Compound, System, Method, Remark, Energy of the final state relative to the neutral passivated site alone and an electron at the conduction edge of 4H-SiC [eV]
near-interface C dangling bond with three Si neighbours in SiO2 on the polar 4H-SiC surfaces, "0.8 Å into the 4H-SiC from interface 2, the C face, (000-1), of 4H-SiC against SiO2, total charge -1, reaction: C-H → bare C + H in a nearby bond", HSE06, one path at one site in one model; the bonds that change differ from those named; the products have a lower arrangement; this method missed its lab check, 3.76